With PET-OMAD-S (machine-learned potential), we obtain for Pd replacing Ir (Pd(Ir)) (site 2 of 3) in Ir5V3 (Amm2, orthorhombic) (1/20 substitution) an energy of substitution of 0.5 eV.

Calculations on Al substituting for In in YCo2In (Pmma) (1 in 8) with DFT (PBEsol) yield an energy of substitution of -0.2 eV.